DFT results

| Formula | System | Functional | Remark | Binding energy offset of the tantalum 4f7/2 photoemission peak from the substrate's own peak [eV] |
|---|---|---|---|---|
| bare cubic TaN(100), distorted | surface Ta atom (bonded to 5 N, and to F of the adsorbate; 0.5 Å below the adsorbate-free surface's top heavy atom) beside adsorbed atomic F, coverage 0.65 per nm² | RPBE ΔSCF on r2SCAN+rVV10 geometries | its lab check passed, but had no case like this; the thin slab distorts; the surface is metastable, as it has a lower form; the slab is probably too thin, so it may be 0.4 eV off | 0.23 |